When the reaction 1/2 N2(g) → N(surface) on initially bare Cu(110), after adsorbing 8.4 N per nm² (0.72 nm² cell) is calculated with RPBE//r2SCAN+rVV10 (remark: r2SCAN+rVV10 missed its lab check; a rebuilt layer, which a real surface needn't reach), the mean reaction energy between zero coverage and this coverage is 1.08 eV and the average reaction energy from 5.6 per nm² to this coverage is 1.24 eV. When the reaction H2O(g) → O(surface) + H2(g) on Al(110) slab, initially bare, with O surface coverage of 4.4 atoms per square nanometre (surface area of 0.90 nm² per cell) is calculated with r2SCAN+rVV10 (remark: this method missed its lab check; a rebuilt layer, which a real surface needn't reach), the mean reaction energy between zero coverage and this coverage is -2.08 eV. We ran rev-vdW-DF2//r2SCAN+rVV10 on the reaction H(g) → H(surface) on Si(100) slab with H surface coverage of 13.5 atoms per square nanometre, built from the bare p(2×2) surface with buckled dimers (surface area of 1.18 nm² per cell) (remark: r2SCAN+rVV10 missed its lab check on metals; a rebuilt layer, which a real surface needn't reach) and found that its mean reaction energy between zero coverage and this coverage is -2.91 eV. When the reaction 1/2 Cl2(g) → Cl(surface) on β-Si₃N₄(101̄0) after adsorption of 9.1 chlorine atoms per nm² on the clean surface (surface area of 1.32 nm² per cell) is calculated with r2SCAN+rVV10 (remark: not checked against measurements; a rebuilt layer, which a real surface needn't reach), the mean reaction energy between zero coverage and this coverage is -1.72 eV and the average reaction energy from 6.0 per nm² to this coverage is -0.64 eV. When the reaction NH2(surface) + 1/2 F2(g) → F(surface) + 1/2 N2(g) + H2(g) on AlN(0001) with 75% of the surface Al atoms terminated by NH₂ and 25% by NH₃, after replacement of 1.0 NH₂/nm² with F (surface area of 1.00 nm² per cell) is calculated with r2SCAN+rVV10 (remark: not checked against measurements; the polar slab has an unscreened field), the mean reaction energy between zero coverage and this coverage is -3.54 eV. We ran RPBE//r2SCAN+rVV10 on the reaction OH(surface) + 1/2 Cl2(g) → Cl(surface) + 1/2 O2(g) + 1/2 H2(g) on amorphous HfO₂ surface with a starting OH density of 6.7 nm⁻², of which 6.7 nm⁻² has been replaced by chlorine (surface area of 1.20 nm² per cell) (remark: not checked against measurements; a rebuilt layer, which a real surface needn't reach; one patch of a glass that a learned potential made) and found that its mean reaction energy between zero coverage and this coverage is 1.41 eV. We ran RPBE//r2SCAN+rVV10 on the reaction N(g) → N(surface) on Mo(100) slab, initially bare, with N surface coverage of 15.2 atoms per square nanometre (surface area of 0.79 nm² per cell) (remark: r2SCAN+rVV10 missed its lab check; a rebuilt layer, which a real surface needn't reach; r2SCAN+rVV10's magnetism here may be an artefact) and found that its mean reaction energy between zero coverage and this coverage is -6.03 eV. When the reaction 1/2 Cl2(g) → Cl(surface) on Pd(110) slab, initially bare, with Cl surface coverage of 9.3 atoms per square nanometre (surface area of 0.86 nm² per cell) is calculated with rev-vdW-DF2//r2SCAN+rVV10 (remark: r2SCAN+rVV10 missed its lab check; a rebuilt layer, which a real surface needn't reach; its electronic state is in doubt; r2SCAN+rVV10's magnetism here may be an artefact), the mean reaction energy between zero coverage and this coverage is -1.53 eV and the average reaction energy from 7.0 per nm² to this coverage is -0.83 eV. We ran HSE06//r2SCAN+rVV10 on the reaction HF(g) → F(surface) + 1/2 H2(g) on Ge(100) slab with F surface coverage of 15.6 atoms per square nanometre, built from the bare p(2×2) surface with buckled dimers (surface area of 1.28 nm² per cell) (remark: r2SCAN+rVV10 missed its lab check on metals; a rebuilt layer, which a real surface needn't reach) and found that its mean reaction energy between zero coverage and this coverage is -0.45 eV. When the reaction OH(surface) + 1/2 Cl2(g) → Cl(surface) + 1/2 O2(g) + 1/2 H2(g) on OH-terminated a-InGaZnO₄ (rearranged) after substitution of Cl for 0.9 OH per nm² (surface area of 1.16 nm² per cell) is calculated with HSE06//r2SCAN+rVV10 (remark: not checked against measurements; one patch of a glass that a learned potential made), the mean reaction energy between zero coverage and this coverage is 0.69 eV. When the reaction O(surface) + 2 HF(g) → 2 F(surface) + H2O(g) on restructured bare (010)-oriented beta-Ga₂O₃ surface after exchanging 2.9 × 10¹⁴ O atoms/cm² for 2 F apiece (surface area of 1.37 nm² per cell) is calculated with rev-vdW-DF2//r2SCAN+rVV10 (remark: not checked against measurements; a rebuilt layer, which a real surface needn't reach), the mean reaction energy between zero coverage and this coverage is -1.87 eV and the average reaction energy from 0.7 per nm² to this coverage is -1.82 eV. When the reaction HF(g) → HF(surface, split or whole) on hydroxylated rutile SnO2(110), with 4.7 terminal OH and 4.7 bridging OH per nm², after adsorbing 4.7 HF per nm² (1.29 nm² cell) is calculated with rev-vdW-DF2//r2SCAN+rVV10 (remark: not checked against measurements; sensitive to the slab's thickness), the mean reaction energy between zero coverage and this coverage is -0.97 eV and the average reaction energy from 3.1 per nm² to this coverage is -1.06 eV. When the reaction OH(surface) + 1/2 F2(g) → F(surface) + 1/2 O2(g) + 1/2 H2(g) on Si0.5Ge0.5(100), with OH on each dimer's Si and H on its Ge, on alternate sides of the row, after replacing 0.8 OH per nm² by F (surface area of 1.23 nm² per cell) is calculated with r2SCAN+rVV10 (remark: this method missed its lab check on metals; one random arrangement of the alloy), the mean reaction energy between zero coverage and this coverage is -0.73 eV. We ran rev-vdW-DF2//r2SCAN+rVV10 on the reaction O(surface) + 2 HF(g) → 2 F(surface) + H2O(g) on rearranged form of fluorinated rutile TiO2(110), with terminal F and bridging F, after replacing 5.2 O per nm² by 2 F each (surface area of 1.15 nm² per cell) (remark: not checked against measurements; a rebuilt layer, which a real surface needn't reach; sensitive to the slab's thickness) and found that its mean reaction energy between zero coverage and this coverage is -0.84 eV and its average reaction energy from 3.5 per nm² to this coverage is -0.96 eV. We ran HSE06//r2SCAN+rVV10 on the reaction O(surface) + 2 HF(g) → 2 F(surface) + H2O(g) on rearranged fluorinated wurtzite-type ZnO(101̄0) with surface F, after 2-for-1 replacement of oxygen by fluorine (3.0 O replaced per nm²) (surface area of 1.34 nm² per cell) (remark: not checked against measurements; a rebuilt layer, which a real surface needn't reach) and found that its mean reaction energy between zero coverage and this coverage is -1.23 eV and its average reaction energy from 2.2 per nm² to this coverage is -1.12 eV. We ran RPA@PBEsol//r2SCAN+rVV10 on the reaction OH(surface) + HF(g) → F(surface) + H2O(g) on rearranged form of amorphous SiO2 with OH, after replacing 1.4 OH per nm² by F (1.45 nm² cell) (remark: not checked against measurements; one patch of a glass that a learned potential made) and found that its mean reaction energy between zero coverage and this coverage is -0.37 eV.